1. Ba3AsCl3 (Pm-3m): r2SCAN (remark: doubtful: two programs disagree under PBEsol) Tr(κL)/3 at room temperature 2.130 W/mK, isotropic average of the lattice thermal conductivity tensor at room temperature in the absence of isotopic disorder 2.138 W/mK